We ran ωB97M-V/SMD//B3LYP-D4 on the SiO2 model cluster SiF3-OSi(OH)3 at the first transition state of its silicon–oxygen bond cleavage by HF in aqueous medium (no further explicit waters, etchant at 1 mol/L, associative path; at this point: Si-F forms and H transfer) and found that its bond order (Wiberg) of the Si–O linkage to the departing fragment is 0.58, its intrinsic atomic orbital partial charge on the central silicon atom is 2.12 e, its leaving-oxygen IAO charge is -0.92 e and its Wiberg index of the developing Si···F bond is 0.31. We ran HSE06 on r2SCAN geometries on an O atom (bonded to 2 In and 2 Zn; 2.84 Å from the defect) at an O vacancy holding one H (charge -1; as H on metal; the missing O was bonded to 1 Ga and 3 Zn; nearest metals Ga at 1.8 Å, Zn at 1.9 Å, Zn at 2.5 Å, Zn at 2.9 Å and Zn at 3.3 Å) in amorphous In-Ga-Zn oxide (In:Ga:Zn = 2:1:3) (remark: such values missed their lab check; a learned potential made the glass; it may ionize in a larger cell; metals trap two of the electrons, and in HSE06 such forms are almost never as stable as charge +1) and found that its ¹⁷O NMR quadrupolar coupling parameter C_Q is -2.57 MHz. We ran PBEsol on HSE06 geometries on Ni on Y's site in cubic Y2O3 [Ia-3] (charge -2, spin 1/2, on the Y site with 6 O at a mean 2.28 Å, about C1 symmetry, nucleus: O with 4 Y at 2.25 to 2.31 Å, 3.64 Å from the atom with the most spin) and found that its ¹⁷O isotropic hyperfine coupling constant is 1.29 MHz, its A_dip(¹⁷O) (A∥ = A_iso + 2A_dip) is 0.19 MHz, its ¹⁷O CQ is -0.75 MHz and its net spin within the atom's Voronoi cell is -0.005 electrons. When the Mg_Al–Si_Al center in θ-aluminum oxide [No. 12] (charge -1, spin 1/2, on the Al site with 4 O at a mean 1.77 Å and the Al site with 6 O at a mean 1.93 Å, about C1 symmetry, nucleus: Al with 6 O at 1.86 to 2.00 Å, 3.27 Å from the atom with the most spin) is calculated with r2SCAN on HSE06 geometries (remark: this charge is never the stable one; the isotropic part lacks core polarization), the isotropic hyperfine parameter a for ²⁷Al is 50.9 MHz and the axial part b of the aluminum-27 hyperfine interaction (A∥ = A_iso + 2b) is 2.20 MHz. When the etch step (*O)SiF3 + HF(g) + HF(g) → *OH + HF(g) + SiF4(g) (HF breaking the last Si-O back bond, with a second HF as the proton's relay; once the site has reacted with 2 HF) on α-cristobalite SiO2(101) surface with 4.9 NH2 groups per nm² (supercell cross-section 1.63 nm²) is calculated with r2SCAN+rVV10 (remark: this method missed its lab check on barriers; a higher saddle may lie on the way; a lower path may exist; the surface is metastable, as it has a lower form), the barrier height relative to the separated reactants is 0.11 eV and the backward barrier from the surface-bound products is 1.17 eV. When the reaction Co(iPr-amd)2* → Co(CH3CH(CH3)NC(CH2)NCH(CH3)CH3)(iPr-amd)* + H* on Si-terminated CoSi2(111) precovered with 0.7 iPr-amd per nm² (1.49 nm² cell, iPr-amd: N,N'-diisopropylacetamidinate) is calculated with harmonic transition-state theory on RPBE//rev-vdW-DF2 (remark: the barrier may be far too high, as the path may not begin at the reactant's lowest pose; may be too fast, as any rise to the separated fragments isn't counted; may be bound too weakly, as this method favours another spin), the log10 of the reactive sticking probability at 300 °C, assuming no blocking by the layer is -37.3. We ran hybrid DFT (HSE06) on O-deficient site (V_O) with 2 H added, close to the monoclinic HfO2(001)/a-SiO2 interface (at a depth of 2.0 Å in amorphous SiO2 from interface 1) (remark: one site in one model; the passivant doesn't stay bonded at the defect; this method missed its lab check) and found that its isotropic Hf-177 hyperfine coupling constant of the atom with the largest spin density, charge state +3 is 226.6 MHz. We ran PBEsol on HSE06 geometries on the Be_Si–Mg_Si center in 4H-silicon carbide (4H polytype, charge 0, spin 1, on the hexagonal site of Si and the hexagonal site of Si, about C1 symmetry) (remark: such values missed their lab check; may be spin-contaminated; not corrected for spin contamination; values under 150 MHz may be the supercell's) and found that its electron spin dipole-dipole part of the fine-structure parameter D is 1326 MHz and its magnitude of the transverse zero-field splitting from dipolar spin-spin coupling alone is 106 MHz. We ran DD-r2SCAN on the Ga_Zn–W_In center in IGZO [No. 10] (with an ordered cation distribution, In sublattice site surrounded by 6 O at 2.19 Å on average, net spin moment 1 μB when the charge is +3 and 2 μB when it is +2) (remark: the pair isn't bound at some charges; such values missed their lab check) and found that its lattice relaxation energy in charge state +3, starting from the relaxed structure of charge state +2 is 1.05 eV, its dimensionless Huang–Rhys coupling constant S for the defect relaxing in charge state +3 from its charge +2 geometry is 22, its energy of the effective phonon mode at charge +3, 1D configuration coordinate for the +3/+2 transition is 42 meV, its lattice relaxation energy in charge state +2, starting from the relaxed structure of charge state +3 is 1.04 eV, its dimensionless Huang–Rhys coupling constant S for the defect relaxing in charge state +2 from its charge +3 geometry is 23 and its energy of the effective phonon mode at charge +2, 1D configuration coordinate for the +3/+2 transition is 41 meV. We ran RPBE//rev-vdW-DF2 on adsorbed NH2 on the (100) surface of iridium (cell cross-section 1.19 nm^2) and found that its average formation energy per adsorbate at a coverage of 10.1 nm⁻², relative to gas-phase NH3 and H2 is 0.11 eV, its average formation energy per adsorbate at a coverage of 11.8 nm⁻², relative to gas-phase NH3 and H2 is 0.29 eV and its average formation energy per adsorbate at a coverage of 13.4 nm⁻², relative to gas-phase NH3 and H2 is 0.44 eV. When one impact of a neutral 15 eV Ar atom on monolayer WS2 (normal-incidence trajectory aimed 0.1 Å off the highest W, 1.77 Å from one top-layer S and 1.80 Å from another, slab at 0 K, depths from the highest host atom, positive downward) is calculated with r2SCAN molecular dynamics (remark: one trajectory, not a mean), the projectile depth after 74.4 fs is -1.31 Å, the projectile depth after 90.5 fs is -1.98 Å, the projectile depth after 103.9 fs is -2.63 Å and the projectile depth after 116.7 fs is -3.28 Å. When (001)-oriented polar orthorhombic Hf0.5Zr0.5O2 (space group Pca2_1) between short-circuited (110)-oriented molybdenum electrodes (8 cation planes thick, ordered alloy, bcc Mo strained to fit the film, abrupt single-domain model, polarization counted from cubic fluorite, with Pt in place of the metal of the electrode's first plane at its top interface, polarized toward the top interface, planes counted from the interface that the polarization points away from) is calculated with r2SCAN+rVV10 (remark: not checked against measurements; an electrode reconstructed), the DOS at the Fermi level in cation layer 1 is 0.073 per eV per cation, the DOS at the Fermi level in cation layer 2 is 0.0033 per eV per cation, the DOS at the Fermi level in cation layer 3 is 0.00017 per eV per cation, the DOS at the Fermi level in cation layer 4 is 1.4e-05 per eV per cation, the DOS at the Fermi level in cation layer 5 is 4.4e-05 per eV per cation and the DOS at the Fermi level in cation layer 6 is 0.00056 per eV per cation. When an O atom (bonded to 2 Ga and 1 Zn; 2.51 Å from the defect) at an O vacancy holding one H (charge +1; as H on metal; the missing O was bonded to 1 Ga and 2 Zn; nearest metals Zn at 1.6 Å, Zn at 1.9 Å, Ga at 2.8 Å, Ga at 3.2 Å and Ga at 3.4 Å) in gallium zinc oxide (amorphous, 1 Ga per 1 Zn) is calculated with HSE06 on r2SCAN geometries (remark: such values missed their lab check; a learned potential made the glass; includes a lasting rearrangement of the glass), the ¹⁷O NMR quadrupolar coupling parameter C_Q is 4.58 MHz. We ran RPBE on r2SCAN geometries on Hf on Ti's site in amorphous Ti42Si8N50 (mean over sites) (remark: not checked against measurements; a learned potential made the glass) and found that its substitution energy relative to bulk Hf and bulk Ti is 0.16 eV. When the reaction CH2CCN* → CH2CC* + N* on Al/Cu-terminated θ-CuAl2(101) is calculated with harmonic transition-state theory on optB88-vdW//rev-vdW-DF2 (remark: the same calculation in rev-vdW-DF2 missed its lab check on barriers; the surface itself rearranges), the log10 of the reverse rate constant in s⁻¹ at 300 °C, per site at unit coverages is -1.3. We ran DFT (PBEsol) on t-phase Hf0.5Zr0.5O2 (space group P42/nmc) with 3.12 cation% Y and 3.12 cation% P (fully relaxed Hf15Zr15YPO64 supercell, one special quasi-random structure) (remark: the same calculation in r2SCAN+rVV10 missed its lab check) and found that its energy relative to the polar o-phase (Pca2_1) is -24.1 meV per formula unit.